Calculated properties

| Crystal | Symmetry | Case | Method | Result |
|---|---|---|---|---|
| HfNbAl₆ | C2/m | Nb_Hf× defect, 48-site supercell | GGA-PBE | average DOS within approximately ±0.4 eV of the Fermi level 0.256 states/eV per atom |
| ZrCuSiAs | P4/nmm | neutral Cu vacancy, 32-atom cell | GGA-PBE | average outward breathing displacement of the defect's nearest neighbours -0.053 Å; largest displacement magnitude among host-lattice atoms 0.068 Å |
| VReB4 | P-6m2 | neutral B vacancy (site 1 of 2), 24-atom cell, from the pure elements | GGA-PBEsol | energy of formation 3.4 eV |
| In₂GaSb₃ | P3m1 | - | PET-OMat-S (machine-learned potential) | frequency of the lowest Γ-point optical mode (negative values denote imaginary frequencies) 25.06 cm⁻¹ |